Within OFR2, orthorhombic La2RhPd [Amm2] is found to have a DOS within ~0.2 eV of E_F of 0.601 states/eV per atom and an average Fermi velocity of 5.042 10⁵ m/s.
Within r2SCAN+rVV10, Y2LuAlO [P4/mmm] (at 15 GPa) is found to have a DOS within ~0.2 eV of E_F of 0.472 states/eV per atom.
tetragonal BaRhCoAs2 [I-4m2] was studied in PBEsol+SOC, where its DOS within ~0.2 eV of E_F equals 0.853 states/eV per atom.
Within rev-vdW-DF2, rhombohedral PdPtF6 [R-3] is found to have a DOS within ~0.2 eV of E_F of 1.227 states/eV per atom.
Sr2PdAl2Ga [P-6m2] was studied in OFR2, where its DOS within ~0.2 eV of E_F equals 0.669 states/eV per atom.
Within SCAN, orthorhombic Sr2Pt2Sn [Immm] is found to have a DOS within ~0.2 eV of E_F of 0.480 states/eV per atom.
tetragonal Al5GaSn [P4/mmm] (in the unit cell of Mg5GaSn) was studied in DFT-HSE06, where its DOS within ~0.2 eV of E_F equals 0.347 states/eV per atom.
Within DFT-HSE06, Lu3TeS2 [P-3m1] (on the lattice of La3TeS2) is found to have a DOS within ~0.2 eV of E_F of 0.548 states/eV per atom.
Within r2SCAN+D3(BJ)-ATM+SOC, tetragonal PdPt3Zn4 [P4/mmm] (in the unit cell of PdAu3Zn4) is found to have a DOS within ~0.2 eV of E_F of 0.465 states/eV per atom.
Within WC, AuNiO2 [R-3m] is found to have a DOS within ~0.2 eV of E_F of 0.522 states/eV per atom, an average Fermi velocity of 2.721 10⁵ m/s, a spin polarization near the Fermi level of 73.37 % and a max. atomic spin moment m_s of 0.808 Bohr magnetons.
cubic Y3ScO [Pm-3m] was studied in DFT-HSE06, where its DOS within ~0.2 eV of E_F equals 0.956 states/eV per atom.
Within DFT-r2SCAN, orthorhombic Ta3WSi2 [Fmm2] is found to have a DOS within ~0.2 eV of E_F of 0.665 states/eV per atom, a direction-averaged Drude plasma frequency of 3.981 eV and a direction-averaged resistivity scaling figure of merit (ρ_0λ) of 13.16 10⁻¹⁶ Ω m².